Computed values

Within r²SCAN-D4/SMD//B3LYP-D4, the wet-etch step in which aqueous F⁻ breaks the Si-Ge bond of the SiGe cluster model Si(OH)3-GeH3 (3 further explicit waters, etchant at 1 mol/L, associative path) (remark: this method missed its lab check) is found to have a Gibbs energy of the reactant complex relative to the separated reactants (25 °C) of 6.0 kJ/mol, a Gibbs energy of the first transition state relative to the separated reactants (Si-F forms, 25 °C) of 30.6 kJ/mol, a Gibbs energy of the first intermediate relative to the separated reactants (adduct, 25 °C) of 25.9 kJ/mol, a Gibbs energy of the second transition state relative to the separated reactants (Si-Ge breaks, 25 °C) of 27.3 kJ/mol, a Gibbs energy of the second intermediate relative to the separated reactants (with the bond broken and a new group on the center, 25 °C) of -7.7 kJ/mol and a Gibbs energy of the third transition state relative to the separated reactants (H transfer, 25 °C) of -2.9 kJ/mol. the gas-phase reaction CoH(PF3)4 → CoH(PF3)3 + PF3 was studied in ωB97M-V//PBE0-D3(BJ) (remark: this method missed its lab check), where its reaction enthalpy at 298 K equals 186.0 kJ/mol.